formula & space group & theory & calculated least direct gap [eV] & calculated band gap with spin-orbit coupling [eV] & density [g/cm³] & energy above competing phases [meV/atom] \\
\hline
CsBiMn4Te3 & Amm2 & HSE06 & 2.00 & 1.88 & 4.56 & -16 \\